## Mg3HfIn4 (C2/m), Pb substituting for Mg (next to 4 Hf and 8 In), 1 in 12
MS0 results
remark: doubtful: it includes the strain energy of another functional's geometry
substitution energy E_sub: 0.61 eV

## W4Ti4C5 (R3m, #160), substitutional vanadium impurity at the titanium site (3-fold site), 1 of 8 replaced
r2SCAN+SOC results
substitution energy E_sub: 0.82 eV

## AlZnAgSc (F-43m, #216), substitutional gallium impurity at the aluminum site, 1 of 8 replaced
r2SCAN+D3(BJ) results
substitution energy E_sub: 0.18 eV

## AlGaO3 (Cm, #8), substitutional chlorine impurity at the oxygen site (site 1 of 9), 1 of 27 replaced
PBEsol results
substitution energy E_sub: 7.60 eV

## KScS2 (R-3m), As substituting for S, 1 in 14
GAM results
substitution energy E_sub: 3.26 eV

## Ge3SiC (Cm, #8), substitutional boron impurity at the carbon site (next to 3 Ge and 1 Si), 1 of 6 replaced
LDA results
remark: doubtful: it includes the strain energy of another functional's geometry
substitution energy E_sub: -1.13 eV

## Bi3TaO7 (C2221), Ti substituting for Ta, 1 in 4
HSE06 results
remark: doubtful: it includes the strain energy of another functional's geometry
substitution energy E_sub: 1.87 eV

## Mg2SiO4 (P-3m1, #164), substitutional tin impurity at the silicon site, 1 of 6 replaced
HSE06 results
remark: doubtful: it includes the strain energy of another functional's geometry
substitution energy E_sub: 5.33 eV